| Compound | Symmetry | Case | Method | Result |
|---|---|---|---|---|
| WSTe | P-6m2 | +3.6% uniaxial strain along [11-20], other dimensions held | PBE+D3(BJ) | energy relative to the unstrained cell 14.17 meV/atom; uniaxial stress, positive in tension 6.083 GPa |
| SiO2 | P6222 | +1.5% biaxial strain in the (10-10) plane | non-SCC DFTB (tight binding) | energy relative to the unstrained cell 3.935 meV/atom; mean in-plane stress, positive in tension 3.226 GPa |
| TlScS2 | P6_3/mmc, hexagonal | (0001)-plane biaxial strain: +2% | DFT (PBEsol) | energy relative to the unstrained cell 5.750 meV/atom; mean in-plane stress, positive in tension 2.019 GPa |
| RuPdNi2Ge4 | Pm, monoclinic | (001)-plane biaxial strain: +1.5% | MACE-MPA-0 (machine-learned potential) | energy relative to the unstrained cell 3.466 meV/atom; mean in-plane stress, positive in tension 2.452 GPa |
| indium sesquioxide (In2O3) | Pbcn, orthorhombic | (001)-plane biaxial strain: +1.5% | MACE-MPA-0 (machine-learned potential) | energy relative to the unstrained cell 4.671 meV/atom; mean in-plane stress, positive in tension 3.824 GPa |
| niobium monophosphide (NbP) | I4_1md, tetragonal | -3% uniaxial deformation along [110], cell otherwise fixed | DFT (PBEsol) | energy relative to the unstrained cell 21.92 meV/atom; uniaxial stress, positive in tension -15.31 GPa |
| rhombohedral lanthanum gallium oxide | R-3c, rhombohedral | (0001)-plane biaxial strain: -0.75% | DFT (PBEsol) | energy relative to the unstrained cell 1.701 meV/atom; mean in-plane stress, positive in tension -2.835 GPa |
| TaSiCSn | Pmm2, orthorhombic | (001)-plane biaxial strain: -2.4% | PET-OMat-S (machine-learned potential) | energy relative to the unstrained cell 14.62 meV/atom; mean in-plane stress, positive in tension -5.879 GPa |